r²SCAN+rVV10 run on free-standing HfO2 slab (parent phase: polar orthorhombic Pca21, orientation: (011), cation layers: 8), polar along c, each face carrying 3 × 2 F in place of 3 O per 37 Å² (remark: not checked against measurements) finished: avg. bond length (cation layer no. 1 from the +P surface) = 2.040 Å, avg. bond length (cation layer no. 2 from the +P surface) = 2.139 Å, avg. bond length (cation layer no. 3 from the +P surface) = 2.115 Å, avg. bond length (cation layer no. 4 from the +P surface) = 2.119 Å, avg. bond length (cation layer no. 5 from the +P surface) = 2.115 Å, avg. bond length (cation layer no. 6 from the +P surface) = 2.119 Å
r²SCAN+rVV10 run on freestanding (110)-oriented monoclinic ZrO2 (P21/c) thin film with a thickness of 8 cation layers, pristine surfaces, ε_biaxial = +1.5% (remark: not checked against measurements) finished: avg. bond length (cation layer no. 1 from the surface, top/bottom avg.) = 2.087 Å, avg. bond length (cation layer no. 2 from the surface, top/bottom avg.) = 2.145 Å, avg. bond length (cation layer no. 3 from the surface, top/bottom avg.) = 2.141 Å, avg. bond length (cation layer no. 4 from the surface, top/bottom avg.) = 2.148 Å
r²SCAN+rVV10 run on free-standing Hf0.5Zr0.5O2 slab (parent phase: polar orthorhombic Pca21, orientation: (111), cation layers: 5), polar axis c, Hf and Zr in alternate planes, with 1 × (O replaced by N on the positive face and H⁺ added on the negative face) per 45 Å² cell (remark: not checked against measurements) finished: avg. bond length (cation layer no. 1 from the +P surface) = 2.128 Å, avg. bond length (cation layer no. 2 from the +P surface) = 2.140 Å, avg. bond length (cation layer no. 3 from the +P surface) = 2.140 Å, avg. bond length (cation layer no. 4 from the +P surface) = 2.139 Å, avg. bond length (cation layer no. 5 from the +P surface) = 2.119 Å
r²SCAN+rVV10 run on a free-standing (10-10) film of 6 cation layers cut from wurtzite (P63mc) ZnO, 2×1 cell, with 5 H2O taken up on each face per 34 Å² cell (remark: not checked against measurements) finished: avg. bond length (cation layer no. 1 from the surface, top/bottom avg.) = 1.961 Å, avg. bond length (cation layer no. 2 from the surface, top/bottom avg.) = 1.969 Å, avg. bond length (cation layer no. 3 from the surface, top/bottom avg.) = 1.969 Å
r²SCAN+rVV10 run on freestanding (001) film of orthorhombic TiO2 (brookite, space group Pbca) with a thickness of 6 cation layers, planes indexed in a 9.2 × 5.4 × 5.1 Å lattice, strained by -2% along both in-plane axes, bare surfaces (remark: not checked against measurements) finished: avg. bond length (cation layer no. 1 from the surface, top/bottom avg.) = 1.872 Å, avg. bond length (cation layer no. 2 from the surface, top/bottom avg.) = 1.935 Å, avg. bond length (cation layer no. 3 from the surface, top/bottom avg.) = 1.935 Å
r²SCAN+rVV10 run on (11-20) slab in vacuum with 11 cation layers cleaved from bulk wurtzite GaN (space group P6_3mc), unpassivated (remark: not checked against measurements) finished: avg. bond length (cation layer no. 1 from the surface, top/bottom avg.) = 1.869 Å, avg. bond length (cation layer no. 2 from the surface, top/bottom avg.) = 1.945 Å, avg. bond length (cation layer no. 3 from the surface, top/bottom avg.) = 1.954 Å, avg. bond length (cation layer no. 4 from the surface, top/bottom avg.) = 1.947 Å, avg. bond length (cation layer no. 5 from the surface, top/bottom avg.) = 1.948 Å, avg. bond length (cation layer no. 6 from the surface, top/bottom avg.) = 1.948 Å
r²SCAN+rVV10 run on freestanding (100)-oriented film of rocksalt MgO (Fm-3m, 8 cation layers thick), double-sided adsorption, 1 H2O per side per (2×2) cell of 35 Å² (remark: not checked against measurements) finished: avg. bond length (cation layer no. 1 from the surface, top/bottom avg.) = 2.096 Å, avg. bond length (cation layer no. 2 from the surface, top/bottom avg.) = 2.097 Å, avg. bond length (cation layer no. 3 from the surface, top/bottom avg.) = 2.093 Å, avg. bond length (cation layer no. 4 from the surface, top/bottom avg.) = 2.094 Å
r²SCAN+rVV10 run on a free-standing (100) film of 6 cation layers cut from θ (C2/m) Al2O3, indexed on a 11.8 × 2.9 × 5.6 Å cell, 2×1 cell, with 3 H2O taken up on each face per 33 Å² cell (remark: not checked against measurements) finished: avg. bond length (cation layer no. 1 from the surface, top/bottom avg.) = 1.861 Å, avg. bond length (cation layer no. 2 from the surface, top/bottom avg.) = 1.850 Å, avg. bond length (cation layer no. 3 from the surface, top/bottom avg.) = 1.850 Å
r²SCAN+rVV10 run on a free-standing (-201) film of 6 cation layers cut from β (C2/m) Ga2O3, indexed on a 12.2 × 3.0 × 5.8 Å cell, 2×1 cell, with 1 H2O taken up on each face per 45 Å² cell (remark: not checked against measurements) finished: avg. bond length (cation layer no. 1 from the surface, top/bottom avg.) = 1.916 Å, avg. bond length (cation layer no. 2 from the surface, top/bottom avg.) = 1.929 Å, avg. bond length (cation layer no. 3 from the surface, top/bottom avg.) = 1.931 Å